First-principles data

O-vacancy defect near the interface of an amorphous Al2O3 film on amorphous InGaZn4O7, at a depth of 3.0 Å in amorphous Al2O3 from interface 1, 3-fold coordinated by Al by HSE06 (remark: one site in one model; one charge is only metastable; the defect moves or rebonds away from this site; includes a wider rearrangement of the stack; not converged with the cell's size; a lower structure may be missing; this method missed its lab check; includes rebonding) → vertical trap level ET − EV(a-InGaZn4O7) for charge +1 → +2 0.76 eV, configuration coordinate displacement ΔQ for the +2/+1 transition 16.0 amu^½ Å
interstitial H near the interface of amorphous HfO2 on amorphous InGaZn4O7, 3.4 Å into the amorphous InGaZn4O7 from interface 1, bonded to 1 O at charge +1, bonded to 2 Zn at charge -1 by HSE06 (remark: one site in one model; a metastable level; a charge may be bound only by the small cell; this method missed its lab check; includes rebonding) → vertical trap level ET − EV(a-InGaZn4O7) for charge 0 → -1 2.72 eV, E(q = -1, geometry of q = 0) − E(q = -1, relaxed geometry) 1.34 eV, vertical trap level ET − EV(a-InGaZn4O7) for charge -1 → 0 0.43 eV, E(q = 0, geometry of q = -1) − E(q = 0, relaxed geometry) 0.95 eV, configuration coordinate displacement ΔQ for the 0/-1 transition 6.5 amu^½ Å